First-principles data

| compound | symmetry | theory | E_f [eV atom⁻¹] |
|---|---|---|---|
| ScBr2Cl | C2/m | HSE06+D3 | -2.08 |
| K4Fe2O5 | P21/c | DFT-r2SCAN | -1.71 |
| rhombohedral Lu6MoO12 | R-3 | DFT-HSE06 | -3.33 |
| RhPt3 | I4/mmm | DFT-r2SCAN | -0.03 |